crystal	symmetry	theory	remark	K/G	longitudinal acoustic velocity [km s⁻¹]	shear sound velocity [km s⁻¹]	mean acoustic wave velocity [km s⁻¹]	Debye temp. [K]	minimum lattice thermal conductivity [W/(m·K)]
BaSrSi4	C2221	r2SCAN	-	1.60	5.38	3.14	3.48	358	0.77
CaTi<sub>2</sub>IrO<sub>8</sub>	Cmmm	r2SCAN	-	4.04	6.79	2.93	3.31	438	1.4
Sc3Ru2PtGa3	P-62m	r2SCAN	metallic, and in good metals electrons carry most of the heat	3.68	4.78	2.13	2.41	279	0.76
Ba<sub>7</sub>AgBi<sub>2</sub>O<sub>2</sub>	I4/mmm	r2SCAN+rVV10	metallic, and in good metals electrons carry most of the heat	1.89	3.14	1.75	1.95	178	0.35
Mn2Fe3Nb(PO4)6	R3	r2SCAN+U	-	2.38	7.74	4.01	4.49	576	1.6
Ca<sub>3</sub>CuSn<sub>3</sub>	C2/m	r2SCAN	metallic, and in good metals electrons carry most of the heat	1.50	4.35	2.58	2.86	285	0.59
Pd<sub>6</sub>Sn<sub>2</sub>Se	P-62m	r2SCAN	metallic, and in good metals electrons carry most of the heat	4.11	4.19	1.80	2.03	236	0.66
Ti<sub>4</sub>MoCo<sub>5</sub>	P4/mmm	r2SCAN	metallic, and in good metals electrons carry most of the heat	1.93	6.35	3.51	3.92	491	1.3
C<sub>6</sub>H<sub>8</sub>N<sub>10</sub>	P2<sub>1</sub>/c	r2SCAN+rVV10	-	1.66	4.54	2.63	2.91	411	1.2
LaPN<sub>2</sub>	C2/c	r2SCAN	-	2.82	5.13	2.52	2.83	324	0.84
Zr<sub>6</sub>AlAs<sub>2</sub>	P-62m	r2SCAN	metallic, and in good metals electrons carry most of the heat	1.85	5.70	3.20	3.56	388	0.90
Rb<sub>2</sub>YBiSe<sub>4</sub>	P2/m	r2SCAN+rVV10	-	1.69	3.68	2.12	2.35	223	0.45
K<sub>3</sub>AgS<sub>2</sub>	R-3c	r2SCAN+rVV10	-	2.47	3.71	1.90	2.13	202	0.42
TaFeRhZn	F-43m	r2SCAN	metallic, and in good metals electrons carry most of the heat	1.66	4.26	2.46	2.73	338	0.88
ScFe<sub>2</sub>CoC	P4/mmm	r2SCAN	metallic, and in good metals electrons carry most of the heat	1.89	6.10	3.40	3.79	496	1.4
Bi<sub>3</sub>O<sub>5</sub>	P-1	r2SCAN	-	2.67	3.45	1.72	1.93	225	0.59
MoSeS	P-6m2	r2SCAN+rVV10	-	1.45	4.18	2.51	2.77	308	0.71
Ba2In5Al3	P-4m2	r2SCAN	metallic, and in good metals electrons carry most of the heat	1.88	3.73	2.08	2.32	228	0.48
Ta<sub>2</sub>Se<sub>8</sub>I	I422	r2SCAN+rVV10	metallic, and in good metals electrons carry most of the heat	2.57	2.60	1.32	1.48	147	0.33
NiPt3Ag2	P-3m1	r2SCAN	metallic, and in good metals electrons carry most of the heat	3.05	4.15	1.98	2.23	268	0.74
C<sub>7</sub>H<sub>12</sub>Cl<sub>6</sub>N<sub>6</sub>O<sub>6</sub>	C2	r2SCAN+rVV10	-	2.37	4.01	2.08	2.33	307	0.89
Bi<sub>6</sub>TiV<sub>2</sub>O<sub>16</sub>	C2	r2SCAN	-	1.87	3.65	2.04	2.27	277	0.72
kieserite-type MnSeO<sub>4</sub>·H<sub>2</sub>O	-	r2SCAN+U	-	2.29	4.41	2.32	2.59	342	0.99
Y<sub>3</sub>Mg<sub>4</sub>S<sub>8</sub>	C2/m	r2SCAN	metallic, and in good metals electrons carry most of the heat	1.65	6.48	3.75	4.17	451	1.0